At the DFT-r2SCAN level, thortveitite-type In₂Si₂O₇ shows an incompressibility of 171 GPa.
According to DFT-r2SCAN, Nb₂TiSbTe₆ in Fmm2, orthorhombic has an incompressibility of 90 GPa.
At the DFT-r2SCAN level, PbSn2O6 in P321 shows a formation enthalpy of -1.53 eV/atom.
At the DFT-r2SCAN level, the (112̄0) face of Pt₂SnBi intermetallic in P6̄m2, hexagonal shows a work function Φ of 4.54 eV.
According to DFT-r2SCAN, potassium niobium molybdenum oxide (K₈NbMo₇O₂₄) in Pm3̄m, cubic has a spectral width of the transparent region above the lowest plasmon frequency of 1.21 eV, a width of the spectral range with hyperbolic behavior of 0.00 eV, a chroma in the L*a*b* color space of 65, a lightness L* of 35, a colour coordinate a* of 65 and a CIE 1976 colour parameter b* of -5.
At the AMSET (on r2SCAN's bands) level, Y₂TeO₆ in P321, trigonal (wavelength: 193, thickness: 1000, diameter: 30, bias: 2, gap: HSE06, bands: semilocal) shows an electron mobility in the photodiode of 19.4 cm² V⁻¹ s⁻¹ and a mobility μp of holes in the photodiode material of 2.2 cm² V⁻¹ s⁻¹.
At the r2SCAN+D4 level, CdSb₂Se₂S₂ in C2/m, monoclinic shows a volume of 26.5 A^3/atom.
At the r2SCAN+rVV10 level, the (011̄3) face of sodium scandium sulfide (NaSc₂S₃) in P3̄m1, trigonal shows an E_surf of 0.74 J/m^2.